First-principles data

Formula; Space group; Case; Functional; Remark; Result
Hf₃O₃N₂; Cm, No. 8; point defect V_N, site 2a at 0.82 0 0.06, in the growth that favours it most; r2SCAN with HSE06 band edges; further charges may be stable; "formation energy with Fermi level at valence band top (charge +3) -4.37 eV; formation energy with Fermi level at valence band top (charge +2) -2.74 eV; formation energy with Fermi level at valence band top (charge +1) -0.35 eV; formation energy with Fermi level at valence band top (charge 0) 3.46 eV; formation energy with Fermi level at valence band top (charge -1) 7.62 eV"
Au₃SnP₇; P2₁/m, No. 11; point defect N_P, site 4f at 0.17 0.08 0.83, in the growth that favours it most; r2SCAN with HSE06 band edges; -; "formation energy with Fermi level at valence band top (charge 0) 1.71 eV; formation energy with Fermi level at valence band top (charge -1) 2.86 eV"
Cu2In2TeS3; C2; Mg on In's site, in the growth that favours it most; r2SCAN with HSE06 band edges; -; "formation energy with Fermi level at valence band top (charge 0) 0.98 eV; formation energy with Fermi level at valence band top (charge -1) 1.02 eV"
Ba₂P₂Se₆; P2₁/c, No. 14; point defect O_Se, site 4e at 0.15 0.2 0.96, in the growth that favours it most; r2SCAN+rVV10 with HSE06 band edges; further charges may be stable; "formation energy with Fermi level at valence band top (charge +1) 0.42 eV; formation energy with Fermi level at valence band top (charge 0) 0.58 eV"
La₃GaO₆; Cmc2₁, No. 36; point defect Laᵢ, in the growth that favours it most; r2SCAN with HSE06 band edges; -; formation energy with Fermi level at valence band top (charge -3) 18.86 eV
BaCaMgAsP; Cmc2₁, No. 36; point defect La_Ca, in the growth that favours it most; r2SCAN+rVV10 with HSE06 band edges; further charges may be stable; "formation energy with Fermi level at valence band top (charge +1) -0.68 eV; formation energy with Fermi level at valence band top (charge 0) 0.61 eV"
LiNbO2; R3m; O vacancy, site 3a at 0 0 0.59, in the growth that favours it most; r2SCAN with HSE06 band edges; -; "formation energy with Fermi level at valence band top (charge 0) 1.07 eV; formation energy with Fermi level at valence band top (charge -1) 2.72 eV; formation energy with Fermi level at valence band top (charge -2) 4.84 eV"
Ga8As7P; F-43m; Mg on Ga's site, site 16e at 0.62 0.62 0.62, in the growth that favours it most; r2SCAN with HSE06 band edges; -; "formation energy with Fermi level at valence band top (charge 0) 0.96 eV; formation energy with Fermi level at valence band top (charge -1) 0.99 eV"
C₄H₆AgN₃; I4̄2d, No. 122; point defect Si_N, site 16e at 0.12 0.72 0.23, in equilibrium with the phases into which the crystal would decompose; r2SCAN+rVV10 with HSE06 band edges; -; "formation energy with Fermi level at valence band top (charge +1) 4.09 eV; formation energy with Fermi level at valence band top (charge 0) 4.44 eV; formation energy with Fermi level at valence band top (charge -1) 6.44 eV"
K₂MgH₄; I4/mmm, No. 139; point defect Sr_K, in equilibrium with the phases into which the crystal would decompose; r2SCAN with HSE06 band edges; -; "formation energy with Fermi level at valence band top (charge +1) -2.83 eV; formation energy with Fermi level at valence band top (charge 0) 1.56 eV"
AgBO₂; Cc, No. 9; point defect V_O, site 4a at 0.26 0.14 0.73, in equilibrium with the phases into which the crystal would decompose; r2SCAN with HSE06 band edges; further charges may be stable; formation energy with Fermi level at valence band top (charge 0) 3.45 eV
CdGa₄Sb₄Se; R3m, No. 160; point defect F_Se, in the growth that favours it most; r2SCAN+rVV10 with HSE06 band edges; -; "formation energy with Fermi level at valence band top (charge +1) 1.06 eV; formation energy with Fermi level at valence band top (charge -1) 1.80 eV"